First-principles data

Within r²SCAN, RbCu5S3 (space group Aem2) (without spin polarization) is found to have a mean atomic volume of 16.8 Å3/atom.